compound & space group & case & theory & remark & result \\
\hline
reaction 3 Al(CH3)3(g) + NiCl2(g) → NiAl(s) + 2 Al(CH3)2Cl(g) + 5 CH3(g) & - & - & optB88-vdW//rev-vdW-DF2 & this method missed its lab check, putting depositions too far uphill & electronic contribution to the reaction energy 3.86 eV; free energy of reaction, ΔG_r, at 200 °C and a partial pressure of 1 bar for each gas 1.67 eV; free energy of reaction, ΔG_r, at 300 °C and a partial pressure of 1 bar for each gas 1.30 eV; free energy of reaction, ΔG_r, at 400 °C and a partial pressure of 1 bar for each gas 0.93 eV \\
amorphous In-Ga-Zn oxide (In:Ga:Zn = 1:3:6) & - & Zn atom (bonded to 4 O; 3.80 Å from the defect) at an O vacancy holding two H (charge +2; as one H on metal and a hydroxyl; the missing O was bonded to 1 In, 1 Ga and 2 Zn; nearest metals Ga at 1.9 Å, Zn at 2.0 Å, Zn at 2.2 Å, In at 3.1 Å and Ga at 3.5 Å) & HSE06 on r²SCAN geometries & such values missed their lab check; a learned potential made the glass; the sign means little, as η is near 1 & ⁶⁷Zn quadrupole coupling C_Q (eQV_zz/h) 14.0 MHz \\
boron at the Σ5 (310)[001] symmetric tilt grain boundary in fcc copper & - & preferred interstitial site, areal solute density 1/0.81 nm⁻² & DFT (r2SCAN) & this method missed its lab check & segregation energy relative to an interstitial site in bulk Cu (negative = favorable segregation) -1.65 eV \\
a-InGaZnO (In:Ga:Zn = 4:1:1) & - & O atom (bonded to 2 In and 1 Ga; to 2 In, 1 Ga and 1 Zn without the defect; 2.82 Å from the defect) at an O vacancy (charge +2; the missing O was bonded to 2 In, 1 Ga and 1 Zn; nearest metals Ga at 2.3 Å, In at 2.3 Å, In at 2.5 Å, Zn at 2.7 Å and In at 3.6 Å) & DFT (r2SCAN) & not checked against measurements; a learned potential made the glass; includes a lasting rearrangement of the glass; without the cell's charged background, about 0.2 eV higher per unit of positive charge; with the core hole its sign may differ & O 1s binding energy shift without final-state effects, relative to the O average in the defect-free film 0.22 eV; initial-state O 1s core-level binding energy shift relative to the same atom in the defect-free structure -0.05 eV \\
amorphous In-Ga-Zn oxide (In:Ga:Zn = 2:1:1) & - & O atom (bonded to 2 In and 1 Ga; 3.53 Å from the defect) at an O vacancy holding two H (charge +2; as one H on metal and a hydroxyl; the missing O was bonded to 2 Ga and 1 Zn; nearest metals Ga at 1.8 Å, Ga at 1.9 Å, Zn at 2.1 Å, Ga at 2.5 Å and Ga at 3.7 Å) & DFT (r2SCAN) & not checked against measurements; a learned potential made the glass; without the cell's charged background, about 0.2 eV higher per unit of positive charge; with the core hole its sign may differ & O 1s binding energy shift without final-state effects, relative to the O average in the defect-free film -0.20 eV; initial-state O 1s core-level binding energy shift relative to the same atom in the defect-free structure -0.21 eV \\
O vacancy near the interface of amorphous HfO2 on one-layer MoS2 & - & layer: amorphous HfO2, distance from interface 1: 4.2 Å, bonded atoms: 3 Hf & HSE06+D3(BJ) & one site in one model; one charge is only metastable; a lower structure may be missing; this method missed its lab check; includes rebonding & mass-weighted displacement ΔQ between charge states +2 and 0 14.0 amu^½ Å \\
Si (silicon) & #227 & periodically ordered alloy containing 1 Be_Si per 16 Si lattice sites, neutral Si15Be supercell, space group F-43m, (111)[11-2] shear, all other stress components relaxed & DFT (PBEsol) & - & τ_true at shear strain γ = 21% 5.61 GPa; τ_true at shear strain γ = 24.5% 5.78 GPa; τ_true at shear strain γ = 28% 5.95 GPa; τ_true at shear strain γ = 31.5% 6.11 GPa; τ_true at shear strain γ = 35% 5.96 GPa \\
Pt(CH3C(O)CHC(CH2)O)(acac) adsorbed on Si-terminated PtSi(011) (axes b < a < c) & - & acac: acetylacetonate & rev-vdW-DF2 & this method missed its lab check & E_f (vs. Pt(s), CH4(g), H2O(g), H2(g)) 8.11 eV \\
C on Si's site near the interface of nitrided SiO2 on the polar faces of 4H-SiC & - & 5.8 Å into the 4H-SiC from interface 1, the Si face, (0001), of 4H-SiC against nitrided SiO2, at a site bonded to 4 C & hybrid DFT (HSE06) & one site in one model; one charge is only metastable; this method missed its lab check & 0/-2 trap level above the valence band edge of 4H-SiC 3.40 eV; 0/-2 ionization level below the CBM of 4H-SiC -0.27 eV; ε(0/-2) − E_VBM, a-SiO2 5.89 eV; thermodynamic transition level (0/-2), energy below the conduction band minimum of amorphous SiO2 1.58 eV; -1/-2 trap level above the valence band edge of 4H-SiC 3.33 eV; -1/-2 ionization level below the CBM of 4H-SiC -0.19 eV \\
amorphous In-Zn oxide (In:Zn = 1:5) & - & Zn atom (bonded to 4 O; 2.59 Å from the defect) (the higher in coupling of 2 such) at interstitial H (charge -1; as a hydroxyl; nearest metals Zn at 2.3 Å, Zn at 2.3 Å, In at 2.5 Å, Zn at 2.6 Å and Zn at 2.6 Å) & DFT (r2SCAN) & such values missed their lab check; a learned potential made the glass; it may ionize in a larger cell; metals trap two of the electrons, and in HSE06 such forms are almost never as stable as charge +1; includes a lasting rearrangement of the glass & ⁶⁷Zn quadrupole coupling C_Q (eQV_zz/h) 29.5 MHz; electric field gradient asymmetry parameter 0.57 \\
2H-molybdenum disulphide & - & substitutional arsenic on the sulfur site (As_S), atoms exchanged with reservoirs of the pure elements & hybrid DFT (HSE06) & not checked against measurements & defect formation energy with E_F halfway between the VBM and CBM 1.27 eV; lowest-formation-energy charge state at midgap -1 e; energy of formation for net charge 0 with the electron chemical potential at the VBM 1.89 eV; energy of formation for net charge -1 with the electron chemical potential at the VBM 1.99 eV \\
V–Ge pair (neutral atoms, isolated) & - & lowest potential curve found, separated-atom asymptote set to zero & scalar-relativistic LDA & not checked against measurements & interatomic potential at 1.2 Å 37.04 eV; interatomic potential at 1.3 Å 22.61 eV; interatomic potential at 1.4 Å 13.51 eV; interatomic potential at 1.5 Å 7.497 eV; interatomic potential at 1.6 Å 3.427 eV; interatomic potential at 1.8 Å -0.839 eV \\